At the r2SCAN+rVV10 level, the reaction OH* + toluidine → C7H8N* + H2O (toluidine = p-toluidine) on SiOCH model surface of methylated a-SiO$_2$ (2.8 Si-CH$_3$/nm², 1.4 OH/nm²) (surface cell area 1.45 nm²) (remark: one patch of a glass that a learned potential made; the slab may have a lower form) shows a H–O separation at the saddle point for the bond that forms of 1.22 angstrom, a Si–N separation at the saddle point for the bond that forms of 1.84 angstrom, a d$_{TS}$(N–H) of the bond cleaved in the reaction of 1.29 angstrom, a d$_{TS}$(Si–O) of the bond cleaved in the reaction of 1.95 angstrom, a lower limit of the transition-state imaginary frequency of 1118 1/cm and a zero-point energy difference between the transition state and the separated reactants of -0.03 eV.